Task: estimate the r2SCAN result for K2Au2ICl3 (space group No. 8).
Answer: hole mass (harmonic mean over directions) 2.950 m_e, shear modulus (Hill average) 2.77 GPa, Young's modulus (Hill average) 7.45 GPa, highest zone-centre vibration of the computed cell 333.0 cm⁻¹, Poisson's ratio (Hill average) 0.347 and longitudinal speed of sound in a polycrystal 1.711 km/s

Q: What does r2SCAN+rVV10 give for MnSiO3 (space group No. 51) (cell parameters taken from CuSiO3)?
A: The lowest optical phonon at the zone centre (negative if imaginary) is -59.33 cm⁻¹.